BeHg<sub>2</sub>Se<sub>2</sub>Te (P3m1, #156) was studied in MACE-MPA-0 (machine-learned potential), where its compression modulus equals 47 GPa.